First-principles data

Interstitial nitrogen in Ru in No. 194 (in equilibrium with N₂ at 1 bar, compound phases excluded) was studied in r2SCAN+rVV10 on rescaled r2SCAN geometries (remark: the same calculation in r2SCAN missed its lab check on heats of solution), where its common logarithm of the equilibrium N-to-host atom ratio in solid solution at 100 °C equals -27.8, its common logarithm of the equilibrium N-to-host atom ratio in solid solution at 400 °C equals -17.4 and its common logarithm of the equilibrium N-to-host atom ratio in solid solution at 800 °C equals -12.5.
Within PBE0-D3(BJ)//ωB97X-D3(BJ), the gas-phase dissociative ionization e⁻ + Co(CO)(NO)(PF3) → Co(CO)(NO) + PF3⁺ + 2 e⁻ (remark: not checked against measurements) is found to have a thermodynamic threshold energy at 0 K of 12.46 eV.
Bi₂LaLi in No. 129 (cell and coordinates from the r²SCAN meta-GGA) was studied in r2SCAN (remark: without dispersion, so weakly bound layers or chains may lie too far apart), where its ⟨vF⟩ equals 9.49 ×10⁵ m/s.
an isolated neutral Si–Pd atom pair (lowest-energy electronic solution found, vs. two non-interacting atoms) was studied in scalar-relativistic r2SCAN (remark: not checked against measurements), where its pair interaction energy at an interatomic distance of 0.5 Å equals 1201.9 eV, its pair interaction energy at an interatomic distance of 0.6 Å equals 685.8 eV, its pair interaction energy at an interatomic distance of 0.7 Å equals 416.8 eV, its pair interaction energy at an interatomic distance of 0.8 Å equals 261.2 eV, its pair interaction energy at an interatomic distance of 0.9 Å equals 161.5 eV and its pair interaction energy at an interatomic distance of 1 Å equals 97.70 eV.
polar orthorhombic (Pca21) HfO₂ ((001) film at 0% in-plane biaxial strain, single-domain switching, polar and nonpolar (spacer) layers trading places) was studied in HSE06 on r2SCAN+rVV10 geometries (remark: not checked against measurements), where its polarisation switching barrier equals 83.2 meV per formula unit.
Within rev-vdW-DF2, atomic Si adsorbed on Co/Si-terminated CoSi(100) precovered with 7.7 O per nm² (supercell area of 1.17 nm²) (remark: the layer rearranges into a lower form than its reference; the layer has a lower arrangement that the search missed) is found to have a q_ads (Bader) of 0.41 e, a ΔWF on adsorption of -0.07 eV and a largest harmonic frequency of the adsorbed species of 314 cm-1.
Within CCSD(T)//ωB97X-D3(BJ), the gas-phase ion-pair formation e⁻ + WH2Cl → WHCl⁺ + H⁻ + e⁻ (remark: not checked against measurements) is found to have a thermodynamic threshold energy at 0 K of 10.39 eV.
a single Ru adatom on monolayer h-BN was studied in PBEsol (remark: the same calculation in r2SCAN+rVV10 missed its lab check on metal adatoms), where its adsorption energy relative to the free atom (negative = bound) equals -1.618 eV.
Within HSE06 (relaxed in HSE06), Cl_i in amorphous InGaZnO₄ (at a site where it rests at charge -1 as a chloride ion, with Cl bonded to Zn at 2.39 Å, In at 2.70 Å, Zn at 2.71 Å, In at 2.83 Å, Fermi level at the conduction band minimum, against ½Cl2) (remark: a learned potential made the glass; not checked against measurements; one site in one model; includes a lasting rearrangement of the glass) is found to have an E_form, charge state -1 of -0.87 eV.
The reaction O-AlEt2* + H2O + H2O → O-AlEt(OH)* + C2H6 + H2O (co-reactant's ligand exchange; following O-H* + AlEt3 → O-AlEt2* + C2H6; the grafted Al is bonded to one O and one OH of the surface) on SiO₂(101) surface (α-cristobalite) bearing 4.9 OH/nm² as single silanols (1.63 nm² supercell) was studied in r2SCAN+rVV10 (remark: this method missed its lab check on barriers), where its transition-state energy relative to the adsorbed state equals 0.67 eV, its ETS relative to separated reactants equals -0.89 eV, its Ea,rev (from adsorbed products) equals 2.32 eV and its Ea,overall incl. desorption (largest energy increase from any state to a later one) equals 1.26 eV.
The reaction Zn* + SiCl4(g) → [1 Si in Zn's place, with 2 Cl adsorbed]* + ZnCl2(g) at a top Zn atom (originally bonded to 3 O) on bare wurtzite ZnO(10-10) (1.34 nm² cell) was studied in rev-vdW-DF2//r2SCAN+rVV10 (remark: not checked against measurements), where its conversion reaction energy equals -2.88 eV.
Within optB88-vdW//r2SCAN+rVV10, the reaction Ru(EtCp)2 → C14H17Ru* + H* (by C-H scission; Ru(EtCp)2 = bis(ethylcyclopentadienyl)ruthenium) at a full inhibitor layer of butylphosphonic acid (bound by BuPO3H2 → PC4H10O3* + ½ H2; 5.4 per nm²) on W (110), bare (surface cell area 1.48 nm²) (remark: not checked against measurements; a structure isn't fully relaxed; from a constrained structure, not a true saddle; the inhibitors move aside, over an unknown barrier) is found to have an ETS relative to the separated reactants of 5.83 eV, a ΔE‡ (from the adsorbed state) of 6.59 eV and an ETS(inhibited) − ETS(uninhibited), each at its best site of 8.95 eV.
a substrate-free Hf₀.₅Zr₀.₅O₂ film with a thickness of 6 cation layers, cut parallel to the (001) plane of the polar Pca21 crystal (polarization along the c axis, alternating Hf/Zr layers, per 26 Å² surface cell: 3 adsorbed H₂O per side, 1 H⁺ moved from the positive to the negative side) was studied in one-shot HSE06 on r2SCAN+rVV10 orbitals and geometries (remark: not checked against measurements; some molecules are loosely bound and turn easily; sensitive to the arrangement of H; the k-mesh can miss a band edge), where its electron affinity from the bulk CBM at the positive polar surface equals 1.27 eV and its bulk-based EA of the negatively polarized surface equals 0.33 eV.
Cu₄Na₃S₄ in No. 55 (geometry optimized at the r²SCAN level, axis convention c < a < b) was studied in LAK + Boltzmann transport with a constant mean free path (remark: not checked against measurements), where its three-axis-averaged transverse orbital Δρ/ρ(0) at Bℓ = 100 T nm (ℓ the mean free path) equals 1.3 %, its three-axis-averaged transverse orbital Δρ/ρ(0) at Bℓ = 1000 T nm (ℓ the mean free path) equals 47 %, its longitudinal orbital MR (three-axis average, field × mean free path = 100 T nm) equals 0.82 % and its longitudinal orbital MR (three-axis average, field × mean free path = 1000 T nm) equals 20 %.
the gas-phase dissociative ionization e⁻ + W(OMe) → W⁺ + OCH3 + 2 e⁻ was studied in CCSD(T)//ωB97X-D3(BJ) (remark: not checked against measurements; a ground state's spin is unsure), where its thermodynamic threshold energy at 0 K equals 11.69 eV.
interstitial H near the interface of amorphous HfO2 on amorphous InGaZnO4 (5.4 Å into the amorphous InGaZnO4 from interface 2, bonded to 1 O at charge +1, bonded to 1 O at charge -1) was studied in TASK (remark: one site in one model; shallow levels aren't counted; its depth differs with its charge), where its most stable charge state over the full EF range of the a-InGaZnO₄ bandgap equals 1 e.
Within r2SCAN, an O atom (bonded to 2 In and 1 Ga; to 3 In and 1 Ga without the defect; 3.80 Å from the defect) at an O vacancy holding one H (charge -1; as H on metal; the missing O was bonded to 3 In and 1 Ga; nearest metals In at 2.1 Å, Ga at 2.2 Å, In at 2.5 Å, In at 2.7 Å and In at 3.7 Å) in amorphous indium gallium oxide with an atomic In:Ga ratio of 3:1 (remark: not checked against measurements; a learned potential made the glass; it may ionize in a larger cell; metals trap two of the electrons, and in HSE06 such forms are almost never as stable as charge +1; without the cell's charged background, about 0.2 eV higher per unit of positive charge; with the core hole its sign may differ) is found to have an initial-state O 1s binding energy relative to the average for oxygen in the defect-free film of 0.43 eV and an initial-state O 1s core-level shift (CLS) from the same atom's binding energy in the pristine structure of -0.07 eV.
Within r2SCAN ΔSCF, a missing carbon atom in 4H-SiC (4H polytype, charge 0, on the C site with 4 Si at 1.89 Å, atom: Si with 3 C at 1.87 to 2.01 Å, 1.8 Å from the defect) (remark: such values missed their lab check; the frozen core may make Si's shifts 10 to 20% too large) is found to have a Si 2p XPS chemical shift vs. the equivalent site in the defect-free crystal of -0.37 eV, a Si 2p core-level binding energy shift relative to the average over Si sites in the perfect crystal of -0.36 eV, an initial-state contribution to the Si 2p core-level shift relative to the same site in the perfect crystal of 0.18 eV and a ΔEB(Si 2p) due to final-state effects (vs. the same site in the pristine host) of -0.55 eV.
Si(100)-(2×1), with one H on each dimer atom, after adsorbing 2.5 HCl per nm² (1.18 nm² cell) was studied in RPBE//r2SCAN+rVV10 (remark: a rebuilt layer, which a real surface needn't reach; r2SCAN+rVV10 missed its lab check on level shifts), where its vacuum-level shift ΔE_vac from the unmodified surface, with the slab-interior potential as reference equals 0.36 eV.
Within PBE0-D3(BJ)//ωB97X-D3(BJ), gas-phase W(CO)(N₂)⁺ production via e⁻ + W(CO)₂(N₂) → W(CO)(N₂)⁺ + CO + 2e⁻ (remark: not checked against measurements) is found to have a thermodynamic threshold energy at 0 K of 9.66 eV.
Within harmonic transition-state theory on optB88-vdW//rev-vdW-DF2, the formation of C5H5* and SiH₃* from cyclo[CH(SiH₃)CHCHCHCH]* on IrSi(011) with Si termination (lattice constants b < a < c) (remark: the same calculation in rev-vdW-DF2 missed its lab check on barriers; a much lower path may exist; it probably has a faster way to split) is found to have a decadic logarithm of the forward rate coefficient in s⁻¹ at 200 °C of -10.8, a decadic logarithm of the forward rate coefficient in s⁻¹ at 300 °C of -6.8, a decadic logarithm of the forward rate coefficient in s⁻¹ at 400 °C of -4.0, a log10 of the reverse rate coefficient in s⁻¹ per surface site at 300 °C, for unit coverages of the reacting species of -13.4 and a log10 of the reactive sticking coefficient at 300 °C of -12.2.
Within binary-encounter-Bethe (BEB) theory on Hartree-Fock orbitals with an ωB97M-V threshold, gaseous BHMeCl (name: chloro(methyl)borane) (remark: not checked against measurements) is found to have a total electron-impact ionization cross section Q_ion(12 eV) of 0.112 Å², a total electron-impact ionization cross section Q_ion(15 eV) of 0.756 Å², a total electron-impact ionization cross section Q_ion(20 eV) of 2.69 Å², a total electron-impact ionization cross section Q_ion(30 eV) of 5.48 Å², a total electron-impact ionization cross section Q_ion(50 eV) of 7.74 Å² and a total electron-impact ionization cross section Q_ion(70 eV) of 8.17 Å².
Within r2SCAN-D4//ωB97X-D3(BJ), the gas-phase dissociation IrCp(CO)(PMe3) → Ir(CO)(PMe3) + Cp (remark: not checked against measurements) is found to have a bond dissociation energy (BDE) at 0 K of 3.91 eV.
the gas-phase reaction NO → N + O was studied in RPBE//PBE0-D3(BJ) (remark: not checked against measurements), where its molar reaction enthalpy at 298 K equals 668.0 kJ mol⁻¹.